compound, space group, theory, remark, result
Cs2VCl4F2, "C2/m, #12", r2SCAN+U+rVV10, -, separation of the two highest valence bands in the VBM spin channel 0.20 eV
LaYTi2O6, "Pmc21, #26", r2SCAN+U shifted to the HSE06 gap, -, "calculated onset energy in excess of the band gap Eg 0.14 eV; direct absorption onset at α = 10 μm⁻¹ 2.51 eV; optical absorption coefficient for vertical transitions at a wavelength of 589 nm 0.00 per μm; ideal solar cell efficiency η (thickness L = 0.5 μm, direct absorption) 15.4 %"
BaNi2In8O15, "Cmc21, #36", r2SCAN+U, -, Bader partial charge averaged over Ba sites 1.65 e; Bader partial charge averaged over Ni sites 1.29 e; Bader partial charge averaged over In sites 1.93 e; Bader partial charge averaged over O sites -1.31 e
RbPbNpCl6, "P-31c, #163", r2SCAN+U, -, magnetization M 0.44 μ_B/atom
Sr2InRhO5, Cmc21, r2SCAN shifted to the HSE06 gap, -, refractive index for 589 nm light polarised parallel to the a-axis 2.36; refractive index n along [010] at λ = 589 nm 2.25; refractive index along the c axis at 589 nm 2.13
NaGaSeS, "I212121, #24", r2SCAN+rVV10, -, E_above_hull 7 meV atom⁻¹; cohesive energy 3.55 eV/atom; D_calc 3.54 g/cm³
KIn2I3, "I4/mmm, #139", r2SCAN+rVV10, -, Bader partial charge averaged over K sites 0.82 e; Bader partial charge averaged over In sites 0.63 e; Bader partial charge averaged over I sites -0.69 e
YFe5B2, "Immm, #71", r²SCAN, -, average QTAIM atomic volume of Y 13.8 Å³; average QTAIM atomic volume of Fe 11.9 Å³; average QTAIM atomic volume of B 10.4 Å³
Ga2Al2Sn, "P4/mbm, #127", r²SCAN, -, spectral width of the indefinite-permittivity range 0.00 eV; average interband ε₂ between 800 and 2500 nm 112
Hf3GeN2, P63/mmc, r²SCAN, -, absorption cross section per unit volume of a small sphere in water from 400 to 700 nm 15 μm²/μm³; absorption cross section per unit volume of a small sphere in water from 700 to 1350 nm 3.7 μm²/μm³
CsKYb2P2, P4mm, r2SCAN+rVV10, -, band-gap shift per unit pressure -28.2 meV/GPa; calculated volume deformation potential of the band gap aV 0.73 eV; calculated change in the smallest direct energy gap per unit volumetric strain 0.72 eV; bulk modulus (K) 25.8 GPa
TaVRu, "I4mm, #107", r²SCAN, -, "intraband plasma frequency 4.19 eV; root-mean-square Fermi velocity 3.95 ×10⁵ m/s; product of resistivity and mean free path 12.5 ×10⁻¹⁶ Ω m²; ωp,min 3.36 eV; maximum plasma frequency 4.55 eV; resistivity scaling figure of merit ρλ for the best axis 10.6 ×10⁻¹⁶ Ω m²"
CuIn4AlSe8, P-42m, r2SCAN+rVV10, -, K0 38 GPa
Ti2FeCoRh2Al2, "P-4m2, #115", r²SCAN, -, "number of 3d electrons per titanium atom in filled states 2.8; titanium 3d band centre (filled states only, Fermi level at zero) -2.75 eV; number of 3d electrons per iron atom in filled states 7.0; iron 3d band centre (filled states only, Fermi level at zero) -1.77 eV; number of 3d electrons per cobalt atom in filled states 7.9; cobalt 3d band centre (filled states only, Fermi level at zero) -2.33 eV"
TiFePtAl, F-43m, r²SCAN, -, interband imaginary permittivity ε″ at 0.5 eV 46; interband imaginary permittivity ε″ at 0.75 eV 31; interband imaginary permittivity ε″ at 1 eV 26; interband imaginary permittivity ε″ at 1.25 eV 19; interband imaginary permittivity ε″ at 1.5 eV 22; interband imaginary permittivity ε″ at 2 eV 19
FrMoF6, Immm, r2SCAN+U shifted to the HSE06 gap, -, "calculated onset energy in excess of the band gap Eg 3.42 eV; direct absorption onset at α = 10 μm⁻¹ 5.80 eV; optical absorption coefficient for vertical transitions at a wavelength of 589 nm 0.00 per μm; ideal solar cell efficiency η (thickness L = 0.5 μm, direct absorption) 0.2 %"
Co8RhSe8, "Fm-3m, #225", r²SCAN, -, minimum cobalt–selenium bond distance d_min 2.32 Å; minimum rhodium–selenium bond distance d_min 2.51 Å
La2Ir4Ge3As, "P-4m2, #115", r²SCAN, "metallic, and in good metals electrons carry most of the heat", B/G 2.45; longitudinal sound velocity 4.60 km s⁻¹; speed of sound (transverse waves) 2.36 km s⁻¹; Debye sound velocity vD 2.65 km s⁻¹; Debye temperature θD 297 K; κ_min 0.74 W/mK
MnS2, C2/m, r2SCAN+rVV10, -, hole DOS effective mass 0.97 m_0; NV (300 K) 2.4e+19 cm^-3; separation of the two highest valence bands in the VBM spin channel 0.00 eV
Ra2CdWO6, Fm-3m, r2SCAN shifted to the HSE06 gap, -, n(0) 2.11; high-frequency dielectric constant 4.45; real refractive index (589 nm) 2.16; Abbe's number 29; direct absorption onset at α = 1 μm⁻¹ 4.87 eV; calculated onset energy in excess of the band gap Eg 0.28 eV
SrCaMnTiO6, "P21, #4", HSE, -, calculated bandgap energy 2.91 eV
Na3La2TmTe6, C2/m, r2SCAN+rVV10 shifted to the HSE06 gap, -, n(0) 2.59; high-frequency dielectric constant 6.68; real refractive index (589 nm) 2.91; optical birefringence (λ → ∞) 0.152; birefringence at 589 nm 0.254; direct absorption onset at α = 1 μm⁻¹ 2.75 eV
Y4ZrIn5, "P4/mmm, #123", r²SCAN, -, shear modulus of elasticity 29.2 GPa; Young's modulus (Y) 76.6 GPa; Poisson's ratio (μ) 0.31; D_calc 6.70 g/cm³; bulk modulus (K) 67.8 GPa; A^U 3.2
Hf4AuZnN2, "P-6m2, #187", r²SCAN, -, spectral reflectance R(λ) at 450 nm 48 %; spectral reflectance R(λ) at 550 nm 50 %; spectral reflectance R(λ) at 633 nm 55 %; spectral reflectance R(λ) at 650 nm 56 %